Calculated properties

We ran r2SCAN meta-GGA on Li3AsF6 (P-1, no. 2) and found that its D_calc is 3.06 g/cm³, its energy above the convex hull of competing phases is 45 meV per atom and its cohesive energy Ec is 4.05 eV/atom.
We ran DFT (PBE) on LaUIr2Si6 (P4mm) and found that its magnetic moment per atom is 0.24 Bohr magnetons per atom.
When KV2O4 (Pmmn, no. 59) is calculated with r2SCAN+U, the volume is 13.6 A^3/atom.
We ran HSEsol on cesium hexachlorotitanate (Fm-3m, no. 225) and found that its calculated minimum direct band gap is 3.66 eV, its D_calc is 3.25 g/cm³ and its energy above the convex hull of competing phases is -67 meV per atom. In the lab, it shows a density of 3.28 g/cm³ (298 K).